Simulation summary

Calculations on a slab model of the antipolar orthorhombic Pbca ZrO2 (100) surface (free-standing, 6 cation layers) (indexed on a 10.1 × 5.3 × 5.1 Å cell, with 1 H2O taken up on each face per 27 Å² cell) with one-shot HSE06 on r²SCAN+rVV10 orbitals and geometries (remark: not checked against measurements) yield an energy relative to the bulk monoclinic (P21/c) phase and free H2O at 0 K of 267.1 meV per cation and an energy of the crystal that it was cut from relative to the bulk monoclinic (P21/c) phase of 54.5 meV per cation.
With DFT-r2SCAN, we obtain for a Zn atom (bonded to 4 O; 2.92 Å from the defect) at an O vacancy holding two H (charge +2; as one H on metal and a hydroxyl; the missing O was bonded to 1 In and 3 Zn; nearest metals Zn at 1.7 Å, Zn at 2.2 Å, Zn at 2.2 Å, In at 2.5 Å and Zn at 3.0 Å) in amorphous phase of In-Ga-Zn-O with 2:1:3 cation stoichiometry (remark: such values missed their lab check; a learned potential made the glass) a quadrupole coupling C_Q of ⁶⁷Zn of -17.7 MHz and a field-gradient asymmetry η of 0.38.